Simulation summary

Lu3TlC (Pm-3m), geometry optimized at the r²SCAN level; LAK + Boltzmann transport with a constant relaxation time (remark: the same calculation in r2SCAN missed its lab check on Hall coefficients for a constant mean free path; its Fermi surface is small, so slight doping could change this greatly); ordinary RH (295 K, B → 0): -104 ×10⁻¹⁰ m³/C
an isolated pair of neutral Al and P atoms, lowest electronic state found, spin-unrestricted; scalar-relativistic Hartree-Fock (remark: unlike r2SCAN's); 2M_S at R = 0.125 Å: 2; 2M_S at R = 0.45 Å: 2; 2M_S at R = 1.8 Å: 2
Ruddlesden-Popper Ca2ZrO4, stress-free; PBEsol (remark: not checked against measurements); energy relative to 1 perovskite CaZrO3 + 1 rock-salt CaO: 218.6 meV per formula unit
gaseous PbBr, name: lead monobromide; ωB97M-V//ωB97X-D3(BJ); energy change on structural relaxation of the cation after vertical ionization: -0.08 eV; energy change of the anion on relaxation from the neutral geometry: -0.14 eV
ordered Hf0.5Zr0.5O2 (Pc), nearest-neighbor V_{O}–H_{i} pair, polar orthorhombic phase, Hf and Zr in alternate (001) planes, charge -1, at a 4-fold site of O, C1 symmetry, local vibrational mode: the highest of 2; r2SCAN; fraction of the mode's kinetic energy localized on the defect's H atom: 0.99
La2O3 with an amorphous structure, reaction La-O + HF → La-F + H-O of one molecule with one La-O bond, for one 2.36 Å La–O bond chosen for its low-energy transition state, attacked La coordinated by 6 O, leaving O by 3 La, La–O–La angles 106° and 106° to that bond; r2SCAN+rVV10 (remark: a learned potential made the glass; other bonds change too; the molecule falls apart with no barrier; the attacked bond doesn't fully break); ZPE-corrected minus uncorrected reaction energy (both measured from the free gas and the empty glass): 0.08 eV
clean (110) surface of molybdenum, surface Mo atom (bonded to 10 Mo, and to Cl of the adsorbate; level with the adsorbate-free surface's top heavy atom; one of 5 alike) beside reacted SiH2Cl2 (split into SiH2 (on Mo) and 2 × Cl (on Mo)), θ = 0.89 nm⁻²; RPBE ΔSCF on r2SCAN+rVV10 geometries (remark: its lab check passed, but had no case like this; other products may be lower); Mo 3d5/2 binding energy (referenced to the Fermi level, calibrated to one measured line): 227.74 eV; Mo 3d5/2 chemical shift referenced to the substrate's own Mo 3d5/2 line: -0.16 eV
rutile TiO2, (101) film strained 50% of the way to the lattice of WO2, space group P1, the ideal rutile cell's axes; PBEsol (remark: not checked against measurements); lattice parameter along the a axis: 4.620 Å; lattice constant b: 4.742 Å; c: 2.924 Å; unit-cell volume per formula unit (V/Z): 32.02 Å3; maximum deviation of the cell angles from 90°: 1.5 degrees
CoSi2 (cobalt disilicide) (Fm-3m), vacancy-mediated migration of Ag, Si-site substitutional–vacancy pair, vacancy also on the Si site; r2SCAN (remark: not checked against measurements; a structure wasn't relaxed in its final electronic state; the host rearranges differently round the pair and the lone vacancy); binding energy of the solute–vacancy pair (positive values mean binding): 0.95 eV
bare W(110), Mo(C6H6)2 adsorbed on a full inhibitor layer of bis(dimethylamino)dimethylsilane (bound by SiMe2(NMe2)2 → SiC4H12N* + C2H6N*; 1.3 per nm²), less one molecule per cell,, 1.48 nm² cell; r2SCAN+rVV10 (remark: not checked against measurements; a structure isn't fully relaxed); energy change on adsorption of the intact molecule (negative if bound): -4.17 eV
reaction of adsorbed Al(N(CH3)2)3 with adsorbed ScI3 to give adsorbed Al(N(CH3)2)3I and ScI2 on the Al/Sc-terminated (111) surface of Al3Sc; optB88-vdW//rev-vdW-DF2 (remark: the same calculation in rev-vdW-DF2 missed its lab check); activation energy relative to the separately adsorbed reactants: 1.19 eV
wurtzite AlN with Zn on 4.17% of the cation sites and Ta on 2.08% of the cation sites, stress-free, one quasi-random Al45Zn2TaN48 cell; r2SCAN (remark: the same calculation in HSE06 missed its lab check); theoretical VBM–CBM gap (counting any defect levels): 3.26 eV
gas-phase reaction RuF6 → RuF5 + F; CCSD(T)//PBE0-D3(BJ) (remark: not checked against measurements); BDE at 298 K: 153.3 kJ mol⁻¹
bare TiN(100) surface, reaction WF6 → WF5* + F* at a full inhibitor layer of aniline (bound by aniline → C6H6N* + ½ H2; 4.5 per nm²), surface cell area 1.78 nm², p = 10 Pa; transition-state theory on rev-vdW-DF2//r2SCAN+rVV10 (remark: not checked against measurements; from a constrained structure, not a true saddle; the top may be a constrained point on the way into the layer; with estimated vibrations); Arrhenius activation energy for reaction from the adsorbed state (400 °C): 1.67 eV; lg(k/s⁻¹) for the reaction starting from the adsorbed state, 400 °C: -0.3; log10 of the reaction probability per impingement at T = 400 °C: -13.3
amorphous InGaZnO_x (In/Ga/Zn molar ratio 4/2/3), O atom (bonded to 4 In; to 3 In without the defect; 2.69 Å from the defect) at an O vacancy holding one H (charge -1; as H on metal; the missing O was bonded to 3 In; nearest metals In at 1.7 Å, In at 2.1 Å, In at 2.3 Å, Ga at 3.0 Å and Zn at 3.1 Å); r2SCAN (remark: not checked against measurements; a learned potential made the glass; it may ionize in a larger cell; metals trap two of the electrons, and in HSE06 such forms are almost never as stable as charge +1; without the cell's charged background, about 0.2 eV higher per unit of positive charge; with the core hole its sign may differ); O 1s binding energy shift without final-state effects, relative to the O average in the defect-free film: -0.06 eV; initial-state O 1s core-level shift (CLS) from the same atom's binding energy in the pristine structure: 0.54 eV
clean (001) facet of m-HfO2, etch step *Hf + *OH + HBr(g) → *Hf-Br + H2O(g) (HBr turning OH into H2O; once the site has reacted with 1 HBr), periodic surface cell, 1.06 nm² in area; ωB97M-V//r2SCAN+rVV10 (remark: not checked against measurements; a higher saddle may lie on the way; a lower path may exist; the reference surface relaxed to a lower form; the saddle covers only a later part of the step; the saddle covers only part of the step; the surface is metastable, as it has a lower form); activation energy of the reverse reaction, measured from the adsorbed products: 0.40 eV